formula & system & method & result \\
\hline
S-modified Mo(110) (1.2 S nm⁻² added to the bare surface) & recoil ejection of Mo from the surface, 0 K, 0.84 nm² cell, one trajectory: Mo kicked outward along the normal with 7.748 eV, 10 Mo-Mo and 1 Mo-S bonds to the surface, 1.66 Å below the topmost atom & r2SCAN molecular dynamics & upward displacement of the Mo atom at 14.56 fs 0.56 angstrom; upward displacement of the Mo atom at 27.2 fs 1.01 angstrom; upward displacement of the Mo atom at 44.22 fs 1.54 angstrom; upward displacement of the Mo atom at 63.65 fs 2.07 angstrom; upward displacement of the Mo atom at 82.48 fs 2.51 angstrom; upward displacement of the Mo atom at 112.13 fs 3.06 angstrom \\
CHF$_{3}$ on fluorinated anatase TiO$_{2}$(101) (5.2 terminal and 5.2 bridging F per nm²) & associative (non-dissociative) adsorption at 0.86 nm⁻² & r2SCAN+rVV10 & net Bader charge of the adsorbate 0.00 e; E$_{vac}$(after adsorption) − E$_{vac}$(before adsorption) -0.14 eV \\